Si substituting for Ge (SiGe) in Co$_{3}$Ga$_{2}$Ge in Cmmm (on 1 of 4 sublattice sites) was studied in PBEsol+DMFT, where its largest long-lived d-shell local moment in the paramagnetic state equals 0.310 μ_B and its largest unscreened (instantaneous) d-shell local moment equals 1.371 μ_B. A freestanding sheet of TiSnSe$_{2}$Te$_{2}$ in P2/m (2 monolayers) was studied in HSE06+D3(BJ) (remark: doubtful), where its workfunction equals 5.48 eV. Within MS0, TiTaCo$_{2}$ in P4/mmm (remark: doubtful: it includes the strain energy of another functional's geometry) is found to have a formation enthalpy of -0.30 eV/atom. A neutral Sc-on-Zn antisite defect (ScZn) in Sc$_{3}$Zn$_{2}$Ga in P4/mmm (24-atom cell, μ$_{i}$ = μ$_{i}$(pure element)) was studied in BEEF-vdW (remark: doubtful: it includes the strain energy of another functional's geometry), where its E$_{form}$ equals 1.77 eV. The (101) face of AgBiOSe in P4/nmm (3.7 Å thick film) was studied in MACE-MPA-0 (machine-learned potential), where its surface formation energy equals 0.34 J/m2. Within HLE17, the (001) face of Ag$_{3}$Sn$_{4}$ in C2/m (16.6 Å thick film) is found to have a workfunction of 4.72 eV. Within r2SCAN, the (110) face of ScIrCoSn in F-43m (4.4 Å thick film) is found to have a workfunction of 3.61 eV. The (010) face of PdNiTe in Pnma (3.7 Å thick film) was studied in r²SCAN+rVV10, where its valence band maximum below the vacuum level equals 4.64 eV. Within PBEsol, Ni substituting for Fe ($\mathrm{Ni_{Fe}}$) in V$_{3}$Fe in Pm-3n (on 1 of 8 sublattice sites) is found to have a density of states within about 0.4 eV of the Fermi energy of 0.859 states/eV per atom. Within r²SCAN+rVV10, Co substituting for Fe (site 2 of 2) in Fe2TlSnO6 in R3 (1 in 8) is found to have a largest single-site spin moment (m$_{max}$) of 3.890 μ_B. IrIn2O6 in P42/mnm was studied in MACE-MPA-0 (machine-learned potential), where its C$_{44}$ equals 51.31 GPa and its ν (Hill average) equals 0.346. Within PBEsol, the (001) face of Pd$_{4}$Au in Immm (6.9 Å thick film) is found to have a surface formation energy of 2.03 J/m2. A neutral S-on-Se antisite defect (SSe) in Ba$_{2}$TaS$_{2}$Se$_{2}$ in I4/mmm (supercell of 35 atoms) was studied in r²SCAN+rVV10, where its density of states within about 0.4 eV of the Fermi energy equals 0.365 states/eV per atom. ordered In$_{0.8}$Ga$_{0.2}$As$_{0.8}$Sb$_{0.2}$ in Imm2 was studied in PBEsol, where its formation enthalpy equals -0.16 eV/atom. Within LDA, the (11-20) face of BaSiF$_{6}$ in R-3m (14.4 Å thick film) is found to have an electron affinity (EA) of 1.59 eV. Hg3Zn2Te5 in R3m was studied in HISS, where its calculated minimum direct band gap equals 0.849 eV and its hole effective mass m$_{h}$* harmonically averaged over directions equals 0.147 m0.